Compound & Symmetry & System & Method & Formation energy [eV per atom] \\
\hline
monoclinic Mg$_{2}$Ta$_{13}$Sb$_{20}$ & C2/m, monoclinic & non-spin-polarized & r²SCAN+rVV10 & -0.1 \\
HfW4C5 & R3m & - & DFT-r2SCAN & -0.3 \\
monoclinic Ti$_{3}$NbP$_{5}$ & P2$_{1}$/m, monoclinic & - & r²SCAN+rVV10 & -1.0 \\
tetragonal Ta$_{4}$Si$_{3}$ & I4/mcm, tetragonal & - & DFT-r2SCAN & -0.6 \\
orthorhombic La$_{2}$MgPtSe$_{5}$ & Pnma, orthorhombic & - & r²SCAN+rVV10 & -1.7 \\
trigonal RhSbTeO$_{6}$ & P31c, trigonal & - & r²SCAN+rVV10 & -1.2 \\
orthorhombic MgAl$_{2}$SiO$_{6}$ & P2$_{1}$2$_{1}$2$_{1}$, orthorhombic & - & DFT-r2SCAN & -3.2 \\
hexagonal Ag$_{2}$AlSn$_{3}$Ge$_{3}$ & P6$_{3}$/mmc, hexagonal & - & DFT-r2SCAN & 0.3 \\
rhombohedral Zr$_{9}$C & R3m, rhombohedral & - & DFT-r2SCAN & -0.2 \\
triclinic Ni$_{2}$WO$_{5}$ & P$\bar{1}$, triclinic & - & r²SCAN+U & -1.7 \\
monoclinic La$_{2}$YRhO$_{6}$ & C2/c, monoclinic & - & DFT-r2SCAN & -3.1 \\
rhombohedral MgCoPdO$_{3}$ & R3m, rhombohedral & - & r²SCAN+U & -1.6 \\